Calculated properties

formula  system  theory  remark  result
molybdenum on the aluminum site near the interface of a-Al2O3 on a-InGaZnO4  at a depth of 0.6 Å in amorphous Al2O3 from interface 2, 4-fold coordinated by O  DFT-HSE06  one site in one model; includes a wider rearrangement of the stack; not converged with the cell's size; an unsure charge correction; this method missed its lab check; includes rebonding  vertical CTL (+2 → +3) referenced to the VBM of a-InGaZnO4 1.10 eV; Franck-Condon shift in the final state of the +2 → +3 charge transition 1.47 eV; configuration coordinate displacement ΔQ for the +3/+2 transition 7.6 amu^½ Å
near-interfacial O_i defect in an a-HfO2/a-InGaZnO4 stack  in a-InGaZnO4 6.9 Å from interface 2, nearest neighbours 1 In + 1 O + 1 Zn when q = 0, 1 Ga + 3 Zn when q = -2  DFT-HSE06  one site in one model; a metastable level; the glass itself may hold the carrier; includes a wider rearrangement of the stack; the defect moves or rebonds away from this site; not converged with the cell's size; its depth differs with its charge; this method missed its lab check; includes rebonding  vertical CTL (-1 → -2) referenced to the VBM of a-InGaZnO4 2.92 eV; Franck-Condon shift in the final state of the -1 → -2 charge transition 1.99 eV; configuration coordinate displacement ΔQ for the -1/-2 transition 29.8 amu^½ Å